Calculated properties

Q: What does N12 give for a Nb dopant on a Co site in L12 VCo<sub>3</sub> (1 in 24)?
A: The density of states within about 0.4 eV of the Fermi energy is 1.090 states/eV per atom.

Task: estimate the hybrid DFT (HSE06) result for a Cd dopant on a Zn site in AgCuZnGeTe<sub>4</sub> (space group I-4) (1 in 5).
Answer: density of states within about 0.4 eV of the Fermi energy 0.037 states/eV per atom

Q: What does DFT-PBEsol give for a neutral Pt monovacancy in PtCu<sub>6</sub>Zn (space group P4/mmm) (32-atom cell)?
A: The density of states within about 0.4 eV of the Fermi energy is 0.326 states/eV per atom.

Task: estimate the HISS result for Mg<sub>8</sub>Bi (space group I4/mmm).
Answer: density of states within about 0.4 eV of the Fermi energy 0.339 states/eV per atom

Task: estimate the AM05 result for Ag3Sn (space group I4/mmm).
Answer: density of states within about 0.4 eV of the Fermi energy 0.298 states/eV per atom

Q: What does DFT-PBEsol give for a W dopant on a Pd site in A15 V<sub>3</sub>Pd (space group Pm-3n) (1 in 8)?
A: The density of states within about 0.4 eV of the Fermi energy is 1.213 states/eV per atom.

Task: estimate the hybrid DFT (HSE06) result for Hf<sub>4</sub>Zr<sub>3</sub>C<sub>2</sub>N<sub>5</sub> (space group Cm).
Answer: density of states within about 0.4 eV of the Fermi energy 0.233 states/eV per atom

Task: estimate the BLYP result for TiVN (space group P4/nmm).
Answer: density of states within about 0.4 eV of the Fermi energy 0.514 states/eV per atom

Task: estimate the DFT-PBEsol result for a P dopant on a B site in Sc<sub>2</sub>TiRh<sub>5</sub>B<sub>2</sub> (space group P4/mbm) (1 in 8).
Answer: density of states within about 0.4 eV of the Fermi energy 0.324 states/eV per atom

Task: estimate the DFT-PBEsol result for neutral Zr on the Sn site (site 3 of 5) in ScZr<sub>4</sub>Ni<sub>5</sub>Sn<sub>5</sub> (space group R3m) (45-atom cell) (remark: doubtful: the average over energy may be far from the value at the Fermi level itself, and can even change the other way).
Answer: density of states within about 0.4 eV of the Fermi energy 0.448 states/eV per atom

Q: What does vdW-DF-cx give for a neutral O interstitial in ScRuGa5 (space group P4/mmm) (28-atom cell)?
A: The density of states within about 0.4 eV of the Fermi energy is 0.360 states/eV per atom.

Task: estimate the optB88-vdW result for YCuBC (space group P4/nmm).
Answer: density of states within about 0.4 eV of the Fermi energy 0.275 states/eV per atom

Q: What does r2SCAN+rVV10 give for Hf<sub>5</sub>Sn<sub>4</sub> (space group P6<sub>3</sub>/mcm)?
A: The density of states within about 0.4 eV of the Fermi energy is 0.476 states/eV per atom.

Q: What does DFT (r2SCAN) give for a neutral Ta vacancy in Ta2Pt9Al (space group P4/mmm) (24-atom cell)?
A: The density of states within about 0.4 eV of the Fermi energy is 0.439 states/eV per atom.

Q: What does hybrid DFT (HSE06) give for a neutral Ir monovacancy in Ba<sub>2</sub>IrMnO<sub>6</sub> (space group Fm-3m) (40-atom cell)?
A: The density of states within about 0.4 eV of the Fermi energy is 0.109 states/eV per atom, the degree of spin polarisation around E<sub>F</sub> is 22.86 %, the M<sub>tot</sub> per cell is 22.6 μB and the largest single-site spin moment (m<sub>max</sub>) is 3.872 μB.

Q: What does DFT-PBEsol give for a Pd dopant on an Au site (site 3 of 3) in La<sub>2</sub>Au<sub>4</sub>CuGa<sub>3</sub> (space group P-4m2) (12.5% Pd)?
A: The density of states within about 0.4 eV of the Fermi energy is 0.601 states/eV per atom.